First-principles data

- La-doped, O-deficient anatase TiO₂ (2 La_Ti + 1 V_O in 8 f.u.), lowest-energy configuration found, zero stress, space group P1, axes of the ideal anatase cell with a ≤ b: DFT (PBEsol) (remark: the same calculation in PBEsol on the r2SCAN+rVV10 structure missed its lab check; the anatase cell is probably only metastable; the anatase cell is partly reconstructed) high-frequency dielectric constant along a 5.19, electronic dielectric constant ε_∞ along b 4.77, high-frequency dielectric constant along c 4.90
- amorphous gallium-zinc oxide (1:2 Ga:Zn), O atom (bonded to 2 Ga and 1 Zn; 3.85 Å from the defect) at an O vacancy (charge 0; the missing O was bonded to 1 Ga and 2 Zn; nearest metals Zn at 1.4 Å, Ga at 1.5 Å, Zn at 2.2 Å, Ga at 3.2 Å and Ga at 3.5 Å): DFT (r2SCAN) (remark: not checked against measurements; a learned potential made the glass; with the core hole its sign may differ) O 1s binding energy shift in the initial-state approximation, relative to the O mean in the pristine film 0.38 eV, initial-state oxygen 1s core-electron binding energy minus that of the same atom without the defect 0.00 eV
- unsupported 10-cation-layer HfO₂ (1̄11) slab cleaved from the monoclinic P21/c phase, before adsorption: r2SCAN+rVV10 (remark: not checked against measurements) average metal–oxygen bond distance for surface O bonded to 2 cations 1.97 angstrom, Bader partial charge averaged over surface oxygen atoms bridging 2 cations -1.21 e, average metal–oxygen bond distance for surface O bonded to 3 cations 2.13 angstrom, Bader partial charge averaged over surface oxygen atoms bridging 3 cations -1.33 e, average metal–oxygen bond distance for surface O bonded to 4 cations 2.18 angstrom, Bader partial charge averaged over surface oxygen atoms bridging 4 cations -1.35 e
- *WF₆ + *SiH₃ → *WF₅ + *SiH₃F on Si-terminated tetragonal-phase WSi₂(112): rev-vdW-DF2 (remark: this method missed its lab check; only an estimate, as no saddle converged) barrier height from the separately adsorbed reactants 0.51 eV
- Y4RuCd in F-43m, r2SCAN structure: DFT (r2SCAN) ⟨v_F⟩ 1.21 ×10⁵ m/s
- EtI adsorbed on amorphous SiO2 with 4.1 OH per nm², 0.69 intact molecules per nm²: r2SCAN+rVV10 (remark: one small patch, and a learned potential made the glass; the surface is metastable, as it has a lower form) O-H(surf)···I hydrogen bond length (shortest, H···I) 2.70 angstrom, largest change in I-C bond length on adsorption 0.025 angstrom, largest change in carbon-carbon bond length on adsorption -0.004 angstrom, largest change in C-H bond length on adsorption 0.002 angstrom
- hexagonal elemental ruthenium in P6₃/mmc, Sc substituting for Ru at the (101̄2) coherent twin boundary: RPBE on r2SCAN geometries (remark: not checked against measurements; the reference site may not be converged) ΔE_seg (smaller-volume site in the fault plane, negative = segregation favored) 0.113 eV, minimum segregation energy among sites near the fault, negative if attractive -0.807 eV
- bare Mo(110), reaction GaMe3 → C3H8Ga* + H* (by C-H scission; GaMe3 = trimethylgallium) at a full inhibitor layer of butanethiol (bound by BuSH → C4H9S* + ½ H2; 5.9 per nm²), 1.54 nm² cell: r2SCAN+rVV10 (remark: an unconfirmed saddle) Bader charge of the reacting C atom at the transition state -0.69 e, Bader charge of the reacting H atom at the transition state -0.10 e
- beta-trisilicon tetranitride in P6₃/m, tantalum atom occupying a silicon lattice site, charge 0, spin 1/2, about Cs symmetry, nucleus: Si with 4 N at 1.69 to 1.77 Å, 2.97 Å from the atom with the most spin: hybrid DFT (HSE06) (remark: the isotropic part lacks core polarization) ²⁹Si A-tensor principal component of least magnitude -42.8 MHz, median-magnitude eigenvalue of A(²⁹Si) -43.4 MHz, largest-magnitude principal component of A(²⁹Si) -47.1 MHz
- SiH₂Cl₂* dissociation to SiHCl₂* + H* on Si-terminated PtSi(011) (cell axes ordered b < a < c): optB88-vdW//rev-vdW-DF2 (remark: not checked against measurements) reaction energy with each species adsorbed separately -1.26 eV
- 4H-carborundum, phosphorus atom occupying a silicon lattice site, 4H polytype, charge state +1, C_3v symmetry: DFT (r2SCAN) interatomic distance d_P–C from the defect P, averaged over 4 adjacent C atoms 1.821 angstrom, total spin magnetic moment 0 μB
- RuCl(CO)₂* → Ru(CO)₂* + Cl* on the Al-terminated RuAl(100) surface: RPBE//rev-vdW-DF2 E_TS − E_IS, with the adsorbed reactant as initial state 0.15 eV
- h-BN in P63/mmc, interstitial Al: G₀W₀@r2SCAN + r2SCAN+rVV10 relaxation energies (remark: a lower state may be missing; an unsure finite-size correction; the host's gap may be too narrow; not converged with the cell's size; not checked against measurements) (+1/+3) level relative to the valence band maximum 1.91 eV
- O vacancy near the amorphous HfO₂/amorphous Al₂O₃ interface, 1.9 Å into the amorphous HfO2 from interface 1, total charge 0, reaction: the O vacancy + H2 → 2 H on its cations: HISS (remark: one path at one site in one model; not checked against measurements) E_IS relative to neutral site + H₂(g) 0.19 eV, ΔE_TS vs. neutral site + H₂(g) 0.32 eV, final-state energy on the reaction path, measured from the unreacted neutral site and isolated H₂ -1.17 eV
- reaction Ni(CH3C(O)CHC(CH2)O)(acac)* → Ni(acac)* + CH3C(O)CHC(CH2)O* on Si-terminated NiSi2(111), acac: acetylacetonate: optB88-vdW//rev-vdW-DF2 (remark: this method puts whole depositions too far uphill) reaction energy with each species adsorbed separately -0.63 eV
- single sodium atom adsorbed on a suspended InSe monolayer: hybrid DFT (HSE06) (remark: a carrier spreads over the cell; such sites, shapes and spins missed their lab check) net magnetic moment from spin at q = 0 1 μB, separation between the Na atom and its closest neighbour, Se, for q = 0 2.93 angstrom, elevation of the sodium atom above the sheet's outer plane of atoms with charge 0 1.78 angstrom, net Bader charge of Na in the 0 charge state 0.88 e